Compound	System	Method	Remark	Result
extra O atom at an interstitial site near the amorphous Al2O3/amorphous In3GaZn2O8 interface	2.7 Å into the amorphous In3GaZn2O8 from interface 1, bonded to 1 In + 1 O + 1 Zn at charge +1, bonded to 2 Ga + 1 In at charge -2, Fermi level at the VBM of amorphous In3GaZn2O8, against O2 molecules	r2SCAN	one site in one model; not checked against measurements	defect formation energy in charge state -1 1.90 eV
one N atom filling a single Sc vacancy in the top atomic layer of the Sc-terminated (010) facet of ScSi	axes c < a < b, N relaxes off the site	r2SCAN+rVV10 on rescaled rev-vdW-DF2 geometries	the same calculation in rev-vdW-DF2 missed its lab check on pure metals; metastable, as the impurity lies lower away from the site; reference state: run without spin, though it may be magnetic; reference state: metastable, as the impurity lies lower away from the site	segregation energy E_seg with respect to the same type of site at a depth of 4.8 Å (negative if this site is favoured) -1.42 eV
Si(100)-(2×1):H,OH (one of each per dimer, OH at the same end of every dimer in a row)	band of the bend of OH bonded to Si (mixed with the Si-O stretch of OH bonded to Si; motion of the slab's own bonds; the lower in wavenumber of 2 such; one mode per cell) at the reacting site before the step O-H* + O-MoO2Cl* → (O)2MoO2* + HCl (earlier: MoO2Cl2 binds at O-H and loses Cl as HCl), 1.2 nm² supercell	PBEsol	another conformer than in r2SCAN+rVV10	harm. freq. 871 cm⁻¹
layered hexagonal GaN co-doped with 8.33 cat% Ca and 8.33 cat% Zr, held flat	in-plane cell vectors of the wurtzite phase's (0001) plane scaled by +2% biaxial strain, one special quasi-random Ga40Ca4Zr4N48 cell	HSE06 on r2SCAN+rVV10 geometries	not checked against measurements	E_VBM − E_VBM(wurtzite film), aligned at the anions 0.47 eV; E_CBM − E_CBM(wurtzite film), aligned at the anions 0.24 eV